DFT results

We ran PET-OMat-S (machine-learned potential) on hexagonal AlZn₂Y₃Mg₃ (P-62m) (remark: doubtful: it relaxed to a cell whose proportions differ from the given one's by over 8%) and found that its volume is 23.1 Å³/atom.
We ran r2SCAN on tetragonal SnCaS₂ (P4/mmm) and found that its volume is 23.9 Å³/atom.